First-principles data

- pair of neutral V and Ta atoms in vacuum, lowest-energy electronic state found: scalar-relativistic r2SCAN energy of the next electron configuration found above the lowest (0.3 Å apart) 0.77 eV, energy of the next electron configuration found above the lowest (0.35 Å apart) 0.01 eV, energy of the next electron configuration found above the lowest (0.4 Å apart) 0.93 eV, energy of the next electron configuration found above the lowest (1.3 Å apart) 0.88 eV, energy of the next electron configuration found above the lowest (1.4 Å apart) 0.11 eV, energy of the next electron configuration found above the lowest (1.5 Å apart) 0.53 eV
- non-crystalline In-Ga oxide of metal composition In:Ga = 1:5, Ga atom (bonded to 5 O; 3.99 Å from the defect) at an O vacancy (charge 0; the missing O was bonded to 3 Ga; nearest metals Ga at 1.4 Å, Ga at 1.5 Å, Ga at 2.3 Å, Ga at 2.7 Å and Ga at 3.4 Å): HSE06 on r2SCAN geometries (remark: such values missed their lab check; a learned potential made the glass; includes a lasting rearrangement of the glass) quadrupole coupling C_Q of ⁷¹Ga -20.7 MHz
- bixbyite In2O3 (Ia-3), fluorine-fluorine pair (F_O–F_i), ground-state structure at each charge state q: HSE06 (remark: the supercell may bias an open shell's anisotropy; it may have changed its form; not checked against measurements) change in formation energy at -2% biaxial strain in the (001) plane in the most favourable orientation (charge +1, Fermi level at the valence band top) 140 meV
- gaseous WO2H⁻, singlet, anion of: hydridodioxotungsten: r2SCAN-D4//ωB97X-D3(BJ) (remark: a ground state's spin is unsure) electronic energy of the triplet relative to the singlet 0.05 eV
- monoclinic Ga2O3, copper atom occupying a gallium lattice site (Cu_Ga), Ga sublattice position coordinated by 6 O atoms, mean separation 2.00 Å, total spin magnetization 3 μB (charge state +1), 2 μB (charge state 0): DD-r2SCAN (remark: such values missed their lab check) relaxation energy (charge +1, from the geometry of charge 0) 1.01 eV, Huang Rhys factor (charge +1, from the geometry of charge 0) 25, effective phonon energy (charge +1, along the +1/0 configuration coordinate) 33 meV, relaxation energy (charge 0, from the geometry of charge +1) 1.28 eV, Huang Rhys factor (charge 0, from the geometry of charge +1) 29, effective phonon energy (charge 0, along the +1/0 configuration coordinate) 39 meV
- reaction Ti(CH3)* → Ti* + CH3* on Si-terminated C49-TiSi2(021) (axes a < c < b): optB88-vdW//rev-vdW-DF2 (remark: the same calculation in rev-vdW-DF2 missed its lab check) activation barrier from the adsorbed reactant 1.12 eV
- gaseous GeH2(GeH3), name: (germyl)dihydridogermanium: ωB97M-V//ωB97X-D3(BJ) change in the cation's energy on relaxing from the neutral's geometry -0.75 eV, change in the anion's energy on relaxing from the neutral's geometry -0.78 eV
- niobium on hafnium's site in a stack of monoclinic HfO2(010) sandwiched between TiN(001) electrodes, site in the monoclinic-phase HfO2 film with 7 O bonds, 3.1 Å from the electrode's outermost plane at interface 1, 9.4×10¹³ cm⁻²: r2SCAN (remark: one site in one model; includes another atom's leaving its site) number of Bader electrons that the electrode gains from the defect -0.03, length of the Nb atom's shortest bond, to O 1.88 Å, Bader charge of the Nb atom 2.50 e